DFT results

When the (001) surface of ZrMoGe (Pnma) (16.6 Å film) is calculated with vdW-DF2, the work function is 3.9 eV.
When Fe substituting for Co (3-fold site) in Co2AgAl4 (R3m) (1 in 8) is calculated with DFT (PBEsol), the substitution energy is 0.1 eV.